[rSCAN] cubic BaSrHf2O6 (space group No. 225) (remark: doubtful: it includes the strain energy of another functional's geometry): E_f = -3.74 eV/atom